Within DFT-PBEsol, the C_{N} defect in wurtzite AlN (doped with 5.56% carbon and biaxially strained by -0.5% in the (0001) plane) is found to have a unit-cell edge length a of 3.098 Å, a c-axis lattice parameter of 5.038 Å, a mean dopant-site bond length (CN = 4) of 1.949 Å and a relative change in volume per atom of 0.791 %.
Within RPBE, the (0001) surface of Sn [P6_3/mmc, hexagonal] (15.3 Å film with H-terminated surfaces) (remark: doubtful) is found to have a near-Fermi-level density of states (DOS, window half-width ≈ 0.2 eV) of 0.023 states/eV per atom.
A sheet of brucite MgH2O2 [P-3m1] (2 layers) was studied in PBE+rVV10L, where its electron affinity equals 1.2 eV.
The (0001) surface of alpha-quartz GeO2 (slab thickness = 9.4 Å) was studied in DFT (LDA), where its slab thickness d between the centres of the outermost atoms equals 7.297 Å.
Within DFT (LDA), hexagonal YH3O3 [P6_3/m, hexagonal] is found to have a theoretical band gap of 3.8 eV.
The (1 0 0) surface of WGeSi [C2/m, monoclinic] (slab thickness = 4.1 Å) was studied in DFT-PBEsol, where its avg. NN distance rNN equals 2.575 Å, its slab thickness d between the centres of the outermost atoms equals 3.106 Å and its minimum distance between any two atoms equals 2.478 Å.
Within DFT (LDA), SnSi2 [P3m1] is found to have a theoretical widest DOS gap near the Fermi level EF of 0.214 eV and a theoretical occupied-unoccupied gap of 0.214 eV.
FeCoB [Ima2] was studied in DFT-r2SCAN, where its magnetic moment per atom equals 1.2 μB per atom.
The (0 1 0) surface of NiCoGeSi [Pmc2_1, orthorhombic] (slab thickness = 17.2 Å) was studied in DFT (LDA), where its surface energy γ equals 2.5 J/m2.
Within DFT-PBE, Ni2GeSi [P21] is found to have a unit-cell edge length a of 4.652 Å, a b of 4.553 Å, a c-axis lattice parameter of 4.704 Å, a ρ_calc of 7.275 g/cm^3, an avg. NN distance rNN of 2.376 Å and a β (conventional cell) of 91.97 degrees.
Within BLYP, the (010) surface of MgV2O6 [C2/m] (6.9 Å film) is found to have a theoretical min. direct gap of 2.752 eV.
Within DFT-PBE, the (11-20) surface of InScN2 [R-3m, rhombohedral] (slab thickness = 4.9 Å) is found to have a theoretical band gap of 0.0 eV.